β-ZrF4(-111), ligand transfer F* + SiHCl(CH3)2 → Cl* + SiHF(CH3)2, which hands Cl to a top Zr atom (originally bonded to 6 F), 1.80 nm² cell | r²SCAN+rVV10 | Bader charge of the reacting Zr at the TS: 2.86 e | Bader charge of the reacting F at the TS: -0.80 e | Bader charge of the reacting Si at the TS: 2.91 e | Bader charge of the reacting Cl at the TS: -0.67 e
hydroxylated monoclinic ZrO2 (-111) surface with a bridging OH density of 4.5 nm⁻², reaction hexyne → C6H10* (in which its C bonds to the surface's O; hexyne = 3-hexyne), slab cell with a surface area of 1.33 nm² | r²SCAN+rVV10 | net Bader charge of the reacting Zr atom at the TS: 2.63 e | net Bader charge of the reacting O atom at the TS: -1.24 e